1. HfS$_2$ monolayer supported on a polar α-In$_2$Se$_3$-like Ga$_2$S$_3$ monolayer, 1×1 on 1×1 cells, the polar layer strained to fit, the polar layer's dipole away from HfS2, which lies on its sixfold side: optB86b-vdW (remark: not checked against measurements) HfS$_2$ VBM with respect to the vacuum level below the polar layer -5.092 eV, conduction band offset of HfS$_2$ relative to the polar layer -0.192 eV, E$_{CBM}$(HfS$_2$) − E$_{vac}$(below the polar layer) -3.964 eV